GeAs₂Te₄ (R3̄m), -2.4% uniaxial strain along [1-100] by r2SCAN+rVV10 → energy relative to the unstrained cell 4.072 meV/atom, uniaxial stress, positive in tension -1.941 GPa
2H-Ge, +2.4% biaxial strain in the (11-20) plane, other dimensions held by PBEsol → energy relative to the unstrained cell 13.27 meV/atom, mean in-plane stress, positive in tension 3.692 GPa
InAl2N3 (Imm2), +1% biaxial strain in the (010) plane, other dimensions held by vdW-DF-cx → energy relative to the unstrained cell 2.933 meV/atom, mean in-plane stress, positive in tension 4.022 GPa
α-As2Te3 (C2/m), -4.5% uniaxial strain along [001], other dimensions held by SevenNet-l3i5+D3(BJ) (machine-learned potential) → energy relative to the unstrained cell 6.496 meV/atom, uniaxial stress, positive in tension -1.761 GPa
palmierite-type Ba3Nb2O8 (R-3m), -1.6% biaxial strain in the (0001) plane by r2SCAN → energy relative to the unstrained cell 2.877 meV/atom, mean in-plane stress, positive in tension -1.690 GPa
sinoite (Si₂N₂O), +3.38% shear strain between [001] and [100] by r2SCAN → energy relative to the unstrained cell 2.702 meV/atom, shear stress 2.159 GPa
wurtzite ZnSe (P6₃mc), -4.5% biaxial strain in the (10-10) plane by PBEsol+D3(BJ) → energy relative to the unstrained cell 33.34 meV/atom, mean in-plane stress, positive in tension -5.532 GPa
CdBe₃S₃Se (Pmm2), +1.5% uniaxial strain along [100] by MACE-MPA-0 (machine-learned potential) → energy relative to the unstrained cell 1.269 meV/atom, uniaxial stress, positive in tension 1.521 GPa